compound & symmetry & system & method & energy relative to the unstrained cell [meV/atom] & mean in-plane stress, positive in tension [GPa] \\
\hline
Ca$_4$SnPbO$_8$ & P2/m & biaxially strained by -1% in the (100) plane & PET-OMAD-S (machine-learned potential) & 1.947 & -2.398 \\